Fe₂Ge, thin (110)-oriented layer, ca. 11 Å thick by PBEsol => lattice parameter a 4.307 angstrom, b 7.743 angstrom, mean nearest-neighbour distance 2.441 angstrom, geometric thickness (center to center of the outermost atoms) 9.124 angstrom
Ag₃TeS₃ (No. 11) by r2SCAN => lattice parameter a 8.097 angstrom, b 4.834 angstrom, lattice parameter c 8.428 angstrom